Calculated properties

hexagonal Fe3ZrGe2 (space group P63/mmc), (10-12)-oriented surface by r2SCAN meta-GGA => WF 3.96 eV